BaZnInGa₂ [Imm2, No. 44] by WC -> DOS near EF (about ±0.2 eV) 0.380 states/eV per atom
W₃Pt₂Ni [P4/mmm, No. 123] by r2SCAN -> DOS near EF (about ±0.2 eV) 0.661 states/eV per atom, VRH shear modulus G 150.4 GPa, VRH-averaged elastic modulus E 388.2 GPa, C11 638.6 GPa, C12 104.5 GPa, C13 201.5 GPa